Simulation summary

With hybrid DFT (HSE06), we obtain for a sheet of Pt3SSe2Te3 in Cm (2 layers) a calculated band-gap energy of 0.00 eV.